DFT results

FeIr [R-3m] | r2SCAN | volume 13.3 Å3/atom
As2TeSe2 [C2/m] | r2SCAN+rVV10 | net magnetic moment μ 0.00 μ_B/atom
strontium lutetium oxide SrLu2O4 [Pnma] | r2SCAN | B0 136 GPa
potassium cobalt oxide K2CoO2 [P21/c] | r2SCAN+U | volume 19.1 Å3/atom